AlN, interstitial nitrogen, M_tot = 2 μ_B at q = +1, M_tot = 1 μ_B at q = 0 by DFT-HSE06 (remark: from an extrapolated curve; such barriers missed their lab check, and real ones can be far lower) => classical electron-capture energy barrier from the crossing of the configuration-coordinate curves, initial charge +1 1.30 eV
monoclinic ZrO2 (space group P21/c), Pd on Zr's site, net spin 1 μB at charge +1 and 0 μB at charge 0 by DD-r2SCAN (remark: the same atoms are lower as another defect; the host also self-traps holes; such barriers missed their lab check, and real ones can be far lower) => hole capture barrier E_b (classical, CCD, initial charge state q = 0) 0.00 eV, E_b (Marcus), hole capture, q = 0 0.00 eV
fluorite CaF₂, calcium-site sodium, M_tot = 1 μ_B at q = 0, M_tot = 0 μ_B at q = -1 by HISS (remark: such barriers missed their lab check, and real ones can be far lower) => classical electron-capture energy barrier from the crossing of the configuration-coordinate curves, initial charge 0 1.76 eV
HfZrO4 (space group Pc), S on O's site, on the O site with 2 Hf + 2 Zr neighbours at a mean 2.19 Å, net spin 0 μB at charge +6 and 1 μB at charge +5 by HISS (remark: it has rearranged away from the named sites; one charge is never the lowest (negative U); an unsure charge correction; a lower structure may be missing; the host also self-traps holes; such barriers missed their lab check, and real ones can be far lower) => hole capture barrier E_b (classical, CCD, initial charge state q = +5) 0.10 eV, E_b (Marcus), hole capture, q = +5 0.22 eV
bixbyite In2O3 (space group Ia-3), N on O's site, net spin 0 μB at charge +1 and 1 μB at charge 0 by DFT-HSE06 (remark: one charge is never the lowest (negative U); a lower electronic state was found; one vibration describes it poorly; the host also self-traps holes; such barriers missed their lab check, and real ones can be far lower) => hole capture barrier E_b (classical, CCD, initial charge state q = 0) 0.19 eV
monoclinic HfO₂, oxygen-site sulfur next to a hydrogen interstitial defect, 3-coordinate O site, mean O–Hf bond length 2.08 Å, spin-only moments 1 μB (charge 0) and 0 μB (charge -1) by DFT-r2SCAN (remark: one charge is never the lowest (negative U); the host also self-traps holes; such barriers missed their lab check, and real ones can be far lower) => hole capture barrier E_b (classical, CCD, initial charge state q = -1) 0.22 eV, E_b (Marcus), hole capture, q = -1 0.04 eV
Si, carbon interstitial defect next to a fluorine interstitial defect, M_tot = 1 μ_B at q = 0, M_tot = 0 μ_B at q = -1 by HISS (remark: such barriers missed their lab check, and real ones can be far lower) => classical electron-capture energy barrier from the crossing of the configuration-coordinate curves, initial charge 0 0.16 eV, Marcus barrier for electron capture in charge state 0 0.16 eV, E_b (Marcus), hole capture, q = -1 1.30 eV
beta-Si₃N₄ (space group P6₃/m, No. 176), silicon-site phosphorus next to a nitrogen vacancy defect, 3-coordinate N site, mean N–Si bond length 1.74 Å, spin-only moments 1 μB (charge +1) and 0 μB (charge 0) by DFT-HSE06 (remark: one charge is never the lowest (negative U); such barriers missed their lab check, and real ones can be far lower) => hole capture barrier E_b (classical, CCD, initial charge state q = 0) 0.15 eV, E_b (Marcus), hole capture, q = 0 0.08 eV
monoclinic InGaZnO₄ (space group P2/m, No. 10), oxygen-site fluorine next to a fluorine interstitial defect, cation-ordered structure, O site coordinated by 2 Ga + 2 Zn, average distance 1.99 Å, total magnetic moment 2 μB for q = +2 and 1 μB for q = +1, metastable configuration for q = +1 by HISS (remark: such barriers missed their lab check, and real ones can be far lower) => hole capture barrier E_b (classical, CCD, initial charge state q = +1) 0.10 eV
3C-SiC, silicon-site rhodium, M_tot = 0 μ_B at q = +1, M_tot = 1 μ_B at q = 0 by DFT-HSE06 (remark: from an extrapolated curve; such barriers missed their lab check, and real ones can be far lower) => classical electron-capture energy barrier from the crossing of the configuration-coordinate curves, initial charge +1 0.04 eV
ZnSe, zinc-site copper, M_tot = 1 μ_B at q = 0, M_tot = 0 μ_B at q = -1 by DFT-HSE06 (remark: from an extrapolated curve; such barriers missed their lab check, and real ones can be far lower) => hole capture barrier E_b (classical, CCD, initial charge state q = -1) 0.31 eV
tetragonal SrTiO₃, titanium-site silver, M_tot = 1 μ_B at q = -2, M_tot = 0 μ_B at q = -3 by DFT-r2SCAN (remark: depends on the cell's size; may include a distortion of the host itself; from an extrapolated curve; such barriers missed their lab check, and real ones can be far lower) => hole capture barrier E_b (classical, CCD, initial charge state q = -3) 0.28 eV